According to DFT (r2SCAN), O-site N neighboring Y-site Si in C-type yttrium(III) oxide (ground-state structure at each charge state q) (remark: its two charges lie on unlike sites or axes; not checked against measurements) has a (0/2-) defect level above the top of the valence band of 4.15 eV, a dε(0/-2)/dP, referenced to the VBM of 48 meV/GPa and a d(E<sub>C</sub> − E<sub>T</sub>)/dp, 0/-2 level of -20 meV/GPa.